GGA-PBE gives WCo2 (P-3m1) (remark: doubtful) a magnetic moment per atom of 0.37 Bohr magnetons per atom.
GGA-PBEsol predicts that zircon-type ScPO4 (I41/amd) (+1.5% uniaxial strain along [110]) has a total (electronic + ionic) dielectric constant of 11.4.
GGA-PBE gives Nb3Mn8Al (P3m1) a cell volume per atom of 12.9 Å3/atom.
HSE06 gives an atomically thin sheet of ordered ReS1.5Se0.5 (on the lattice of W2S3Se) (remark: doubtful: this k-mesh is coarse for a metal) an electron work function of 5.06 eV.
PET-OMat-S (machine-learned potential) predicts that CrFeBSb (Pmn21) has a cell volume per atom of 13.1 Å3/atom.
MACE-MPA-0 (machine-learned potential) gives ZnBa2Ca2Pd3O8 (P4/mmm) (remark: without LO-TO splitting) an ω_max(Γ) of 760 1/cm.
GGA-PBEsol gives Mg2SO (P4/mmm) (+0.5% biaxial strain in the (001) plane) a cell volume per atom of 13.9 Å3/atom.
LDA predicts that Fe2RuPb (Fm-3m) has a density of states N(E) averaged over approximately EF ± 0.2 eV of 1.342 states/eV per atom, a mean Fermi velocity ⟨vF⟩ of 2.424 10⁵ m/s, a spin polarization near EF of -43.91 % and a largest local spin magnetic moment μ_spin of 2.084 μB.
r²SCAN gives an atomically thin sheet of chromium thiobromide (-1.2% uniaxial strain in its plane, at right angles to a shortest lattice vector) a largest local spin magnetic moment μ_spin of 3.059 μB, an energy relative to the unstrained structure of 1.529 meV/atom and a 2D uniaxial stress σ (positive in tension) of -1.437 N/m.
HSE06@PBE predicts that HfGe2SiO8 (C2/m) has a calculated smallest valence-to-conduction band gap at the same k-point of 4.244 eV.
HSE06 predicts that an atomically thin sheet of ordered W0.5Mo0.5S1.75Se0.25 (+2% biaxial strain in its plane) (remark: doubtful) has a conduction band minimum below the vacuum level of 4.18 eV.
GFN1-xTB (tight binding) gives Pb4GeSeTe4 (R3m) a cell volume per atom of 28.7 Å3/atom.